Calculations on the (0001) surface of Mn3Co [P63/mmc] (3.9 Å film) with PBEsol yield a surface energy of 3.1 J/m².
With rMS-RPBEl, we obtain for InNiSn [F-43m] a near-Fermi-level density of states (DOS, window half-width ≈ 0.4 eV) of 0.374 states/eV per atom.